First-principles data

crystal; space group; case; theory; result
In₂H₂SeS; P1; 1 + 1 superlattice; rev-vdW-DF2; conduction-band effective mass 0.27 mₑ
ordered PdTe₀.₅Se₀.₅S; P2₁; 4 + 4 superlattice; PBEsol; heat of formation -0.29 eV per atom
LaScAg₂Cd₂P₄; P3m1; 1 + 1 superlattice; HSE06; volume per atom 20.9 Å³/atom
barium zincate; R3̄m; -; PBEsol; median of the energy distribution of optical transitions 7.405 eV
IrCoSi; P4/nmm; -; WC; mean density of states in a window of roughly ±0.4 eV centred on EF 1.131 states/eV per atom
CsRhS₂; R3̄m; -; HISS; calculated VBM–CBM gap 2.75 eV
Ru₆Co₄CuNi; P3m1; 1 + 1 superlattice; MACE-MPA-0 (machine-learned potential); heat of formation 0.13 eV per atom
V3Cr3Au2; R-3; 2 + 2 superlattice; SevenNet-0 (machine-learned potential); "G_Hill 34.14 GPa; polycrystalline Young's modulus (Hill) 96.25 GPa; Poisson's ratio from the Hill-averaged bulk and shear moduli 0.410; vL (polycrystal) 4.624 km s⁻¹; aggregate shear-wave velocity VS 1.808 km s⁻¹; θD^el 253.3 K"